Calculated properties

We ran vdW-DF3-opt2 on Cr on the W site (CrW) in a sheet of Mo1 Te4 W1 (1 in 6) and found that its electron affinity χ is 4.25 eV.
When the (110) surface of As1 Ru1 Sb1 (P2<sub>1</sub>/c) (12.4 Å film) is calculated with r2SCAN meta-GGA, the electron affinity χ is 4.68 eV.